Simulation summary

CaZrO3–PbGe0.25Hf0.75O3 heterointerface, (001) orientation, at the in-plane lattice constant of BiScO3 by a dielectric-dependent hybrid + spin-orbit coupling => hole barrier from the first layer into the second -1.074 eV, calculated first layer's gap 6.129 eV, calculated second layer's gap 3.187 eV
R-3m YOF(01-12) on Im-3m Fe(110) by r2SCAN+rVV10 (remark: this method missed its lab check) => electronic permittivity of the film along the normal 3.31
Mg(0001)/SrF2(110) interface by r2SCAN+rVV10 (remark: this method failed a lab check: a work of adhesion's change between two substrates) => work of separation 0.40 J/m², work of adhesion (at most twice the metal's surface energy) 0.40 J/m², contact angle 113 degrees
V2B3(010) (Cmcm)/FeAs2(101) (Pnnm) interface by r2SCAN+rVV10 (remark: this method failed a lab check: work of separation) => work of separation 4.11 J/m²
F-43m GaN(110) on R3c ZnSnO3(11-20) by r2SCAN+rVV10 with HSE06 band edges => valence offset (film less substrate) 0.95 eV, conduction offset (film less substrate) 0.81 eV
Zn0.125Cd0.625Mg0.25Te–Al0.125In0.875Sb heterointerface, (110) orientation, at the in-plane lattice constant of InSb by HSE06 + spin-orbit coupling (remark: this method failed a lab check: barrier for electrons) => electron barrier from the first layer into the second -0.533 eV
P-6m2 MoP(10-10) on I41/amd GdVO4(110) by r2SCAN+rVV10 (remark: this method failed a lab check: work of separation) => work of separation 0.58 J/m²
YMg(100) (Pm-3m) contact on LiBr(100) (Fm-3m) by r2SCAN+rVV10 with HSE06 band edges (remark: this method failed a lab check: a barrier's change between two metals on one substrate) => electron barrier 1.72 eV, hole barrier 4.41 eV
Ba3V2O8(01-12) (R-3m)/PrBr3(10-10) (P6_3/m) interface by r2SCAN+rVV10 with HSE06 band edges (remark: 4f levels left out) => valence offset (film less substrate) -0.89 eV, conduction offset (film less substrate) 0.14 eV
Co2Si(001) (Pnma) contact on Ca2Si(001) (Pnma) by r2SCAN+rVV10 with HSE06 band edges (remark: this method failed a lab check: a barrier's change between two metals on one substrate) => electron barrier 0.61 eV, hole barrier 0.06 eV
IrSi(010) (Pnma)/Ga2AsP(100) (P-4m2) [zincblende (110)] interface by r2SCAN+rVV10 => shortest distance across 2.23 Å, interface dipole 0.33 eV
amorphous Ti0.6La0.4O1.1N0.47 on GaN by r2SCAN with hybrid band edges (remark: a learned potential made the glass) => hole barrier -0.118 eV